Computed values

compound	method	remark	result
single titanium adatom at an A-type step, with its square microfacet, on Re(0001)	transition-state theory on RPBE with r2SCAN+rVV10's prefactor	the same calculation in r2SCAN+rVV10 missed its lab check on barriers; the prefactor is assumed, and may be tenfold off	rate per path of descending the step by exchange (25 °C) 0.061 s⁻¹; rate per path of descending the step by exchange (100 °C) 32 s⁻¹; rate per path of descending the step by exchange (250 °C) 41000 s⁻¹; rate per path of descending the step by exchange (400 °C) 2.2e+06 s⁻¹
single Zn adatom at a close-packed step of Al(100)	transition-state theory on r2SCAN+rVV10	this method missed its lab check on barriers; the prefactor is assumed, and may be tenfold off	rate per path of descending the step by exchange (25 °C) 310 s⁻¹; rate per path of descending the step by exchange (100 °C) 36000 s⁻¹; rate per path of descending the step by exchange (250 °C) 8.1e+06 s⁻¹; rate per path of descending the step by exchange (400 °C) 1.6e+08 s⁻¹
single aluminum adatom at an A-type step, with its square microfacet, on Pd(111)	transition-state theory on PBEsol	the same calculation in r2SCAN+rVV10 missed its lab check on barriers; the adatom is metastable, as it's lower once it enters or rearranges the surface; the prefactor is assumed, and may be tenfold off	rate per path of descending the step by exchange (25 °C) 3e+10 s⁻¹; rate per path of descending the step by exchange (100 °C) 8.1e+10 s⁻¹
isolated Sn adatom at the B-type step (triangular microfacet) on Zn(0001)	transition-state theory on RPBE with r2SCAN+rVV10's prefactor	the same calculation in r2SCAN+rVV10 missed its lab check on barriers; the prefactor is assumed, and may be tenfold off	rate per path of descending the step by exchange (25 °C) 5.7e+06 s⁻¹; rate per path of descending the step by exchange (100 °C) 6.9e+07 s⁻¹; rate per path of descending the step by exchange (250 °C) 1.2e+09 s⁻¹; rate per path of descending the step by exchange (400 °C) 5.7e+09 s⁻¹